DFT results

Q: What does PBEsol give for sinoite (disilicon dinitride oxide) (+3% equibiaxial strain in (001))?
A: The lowest zone-center optical phonon frequency (negative if imaginary) is 188.6 cm-1.

Q: What does optB88-vdW give for Nb2VN3 (space group P-6m2) (+2.4% equibiaxial strain in (0001))?
A: The density of states N(E) averaged over approximately E_F ± 0.4 eV is 0.247 states/eV per atom.